Computed values

SnS [P21/m]; r²SCAN+rVV10; calculated energy gap 0.39 eV; vs measured: SnS (orthorhombic, Pnma): band gap 1.08 eV (single crystal, 300 K, indirect, optical absorption)